Q: What does HSE06-D3(BJ)//r2SCAN+rVV10 give for the etch step *GaF + HF(g) → *GaF-F + H (on 1 As) (HF splitting its H-F bond; once the site has reacted with 1 HF) on bare GaAs(110) (1.35 nm² cell) (remark: not checked against measurements; a higher saddle may lie on the way; other bonds change too; the product isn't quite the equation's; the saddle covers only a later part of the step; the saddle covers only part of the step)?
A: The reverse activation energy is 0.59 eV.

Q: What does LDA on r2SCAN+rVV10 geometries give for an MFM capacitor at V = 0 (film: Pca21 Hf₀.₅Zr₀.₅O₂ (001), both electrodes: W (110)) (8-cation-plane ordered-alloy film, bcc W electrodes strained to the film's in-plane lattice, abrupt monodomain model, P referenced to cubic fluorite, top electrode's interfacial plane replaced by Ru, polarization directed away from the top interface) (remark: the same calculation in HSE06 missed its lab check)?
A: The electron barrier Φe at the interface with negative bound polarization charge is 1.63 eV, the n-type Schottky barrier with polarisation pointing towards the interface is 1.69 eV, the hole Schottky barrier height with polarization pointing away from the interface is 2.35 eV and the hole injection barrier at the electrode to which the polarization points is 2.29 eV.

Q: What does r²SCAN give for an O atom (bonded to 4 In; 2.36 Å from the defect) at an O vacancy with one H 2.3 Å away (charge -1; as H on metal; the missing O was bonded to 1 In and 2 Zn; the metals nearest to the vacant site are Zn at 1.5 Å, Zn at 1.6 Å, In at 1.8 Å, In at 3.0 Å and In at 3.7 Å) in amorphous In-Zn oxide (In:Zn = 5:1) (remark: not checked against measurements; a learned potential made the glass; it may ionize in a larger cell; metals trap two of the electrons, and in HSE06 such forms are almost never as stable as charge +1; without the cell's charged background, about 0.2 eV higher per unit of positive charge; with the core hole its sign may differ)?
A: The initial-state O 1s core-level binding energy shift relative to the O average in the defect-free film is -0.22 eV and the O 1s BE shift (initial state only, same atom, defective minus pristine) is -0.31 eV.

Task: estimate the r2SCAN on r2SCAN+rVV10 geometries result for a Pca2_1 HfO₂ (010) slab in vacuum (6 cation layers) (polarization along c, 2×1 supercell, unpassivated, 1 Si on Hf sites per 53 Å², in the central layers) (remark: not checked against measurements).
Answer: E_sol (α-cristobalite in, m-HfO₂ out) 1.077 eV per Si